According to DFT (r2SCAN), the (001) surface of CaBi2O5 [Pbca] has an E_vac − E_VBM of 4.71 eV.
According to r²SCAN+rVV10, Na3Ga3SiSe8 [P422] (remark: with most of the surface rearranged) has an elongation ratio of the Wulff shape of 2.55, a flatness of the Wulff construction of 1, a proportion of the equilibrium particle surface occupied by the dominant facet type of 38 %, a Wulff-averaged surface energy of 0.36 J/m^2, an E_f of a 5 nm nanoparticle of -0.838 eV/atom and a sphericity of the Wulff shape of 0.85.
According to DFT (r2SCAN), bismuth scandium oxide (Bi3ScO6) [R-3] has an elastic shear modulus of 36 GPa and an elastic modulus of 92 GPa.
At the DFT (r2SCAN) level, sodium hafnium titanium nitride (NaHfTi2N4) [R-3m] shows an enthalpy of formation of -1.58 eV/atom.